DFT results

Br$_9$Cs$_3$Tb$_2$ (R$\bar{3}$c) by r2SCAN+rVV10 => r.m.s. amplitude of thermal vibration of Cs along the c-axis at T = 298 K 0.190 Å, Cs RMS displacement ⊥ c at 298 K 0.184 Å, r.m.s. amplitude of thermal vibration of Tb along the c-axis at T = 298 K 0.146 Å, Tb RMS displacement ⊥ c at 298 K 0.132 Å, r.m.s. amplitude of thermal vibration of Br along the c-axis at T = 298 K 0.177 Å, Br RMS displacement ⊥ c at 298 K 0.173 Å
CrMoO$_6$V$_2$ (R3), for T = 600 K by r2SCAN+U => phononic part of the thermal conductivity 8.4 W/(m K), isotopically pure lattice thermal conductivity 8.5 W/(m K), lattice thermal conductivity at a grain size of 100 nm 6.0 W/(m K), lattice thermal diffusivity 2.3 mm²/s, isochoric volumetric heat capacity 3.65 MJ/(m³ K), heat-capacity-weighted anharmonic phonon linewidth as a percentage of frequency 2.1
Mg$_2$Mn$_2$O$_9$Ta$_2$ (P$\bar{3}$c1), for T = 300 K by r2SCAN+U => frequency at which the normalised accumulated lattice thermal conductivity for 100 nm crystallites reaches 50% 70 cm-1, frequency at which the normalised accumulated lattice thermal conductivity for 100 nm crystallites reaches 90% 174 cm-1
Ga$_4$O$_7$Sn (Pmn2$_1$) by r2SCAN meta-GGA => spontaneous polarisation 111 μC/cm², switching energy barrier ΔE (upper limit) 82.5 meV/atom, upper limit on the depth of the polar energy well 58.9 meV/atom, upper limit of the intrinsic coercive field 31.8 MV/cm, energy of the nonpolar reference structure relative to the polar phase 58.9 meV/atom